Computed values

## Cu3Al (space group Pmmn), with b the longer of the a and b axes
DFT-PBEsol results
remark: not checked against measurements
Schottky formation energy per f.u. (isolated vacancies): 4.73 eV
formation energy of a well-separated antisite pair: 0.77 eV
E_f(V_Cu + Cu_i) at infinite separation: 4.25 eV
E_f(V_Al + Al_i) at infinite separation: 5.47 eV